First-principles data

| crystal | system | method | remark | result |
|---|---|---|---|---|
| added sulfur atom in amorphous Ti<sub>35</sub>Si<sub>22</sub>N<sub>43</sub> | mean of the model structures | DFT-r2SCAN | not checked against measurements; the glass itself settled at a saddle, which makes this unsure; a learned potential made the glass | zero-point correction to the activation energy of permeation (from triplet S2 gas) 0.02 eV |
| added oxygen atom in amorphous Hf<sub>41</sub>Si<sub>11</sub>N<sub>48</sub> | mean of the model structures | DFT-r2SCAN | not checked against measurements; an unconverged hop may be higher; the glass itself settled at a saddle, which makes this unsure; a learned potential made the glass | zero-point correction to the activation energy of permeation (from triplet O2 gas) 0.01 eV |